1. Pt [Fm-3m]: DFT (PBEsol) C44 79.91 GPa [measured: C44 76.5 GPa (single crystal, 300 K)]
2. Lu2ScInN4 [#119]: PET-MAD-S 1.6+D3(BJ) (machine-learned potential) C44 142.3 GPa, Poisson's ratio from the Hill-averaged bulk and shear moduli 0.195, longitudinal sound velocity v_l (polycrystalline) 6.238 km/s, v_t (polycrystal) 3.840 km/s, θ_D from the mean sound velocity 544.6 K